Simulation summary

## YLuTa2O8 [P2]
DFT (LDA) results
calculated density: 9.068 g/cm3
mean nearest-neighbour (NN) spacing: 1.963 Å
cell length a: 5.032 Å
cell parameter along the b axis: 5.303 Å
c-axis lattice parameter: 5.205 Å
lattice parameter β (conventional cell): 96.34 deg